LaAg3O4 [Pm-3n] | DFT-HSE06 (remark: without LO-TO splitting) | highest optical phonon frequency at Γ 447 1/cm